Computed values

| Formula | Symmetry | Case | Theory | Result |
|---|---|---|---|---|
| Hf₃N₆TaTi₂ | P6̄m2, hexagonal | - | r2SCAN | shear modulus μ 179 GPa; Young's modulus 445 GPa |
| CoCuAl3 | P-3m1 | - | r2SCAN | line resistivity at 8 nm linewidth and 300 K (square cross-section, r2SCAN with any spin-orbit coupling correction) 17.8 micro-ohm cm; τ_Drude (300 K, r2SCAN, SOC-corrected where applicable) 32.1 fs; phonon-limited resistivity at 77 K from the Ziman formula (r2SCAN, including any spin-orbit correction) 0.65 micro-ohm cm; Drude plasma frequency calculated with r2SCAN 4.40 eV; temperature coefficient of the phonon-limited resistivity at 300 K (r2SCAN, with any spin-orbit correction) 0.411 % per K; maximum-to-minimum directional resistivity ratio from r2SCAN with any spin-orbit coupling correction 5.65 |
| CuTe2 | Imm2 | (011) surface | PBEsol | surface energy per unit area 0.2 J m-2 |
| VBO4 | I-4 | temperature: 300 | Boltzmann equation in r2SCAN+U | mean fractional linewidth ⟨Γ/ω⟩ at T = 300 K from the r2SCAN+U phonon Boltzmann equation 8.90 % |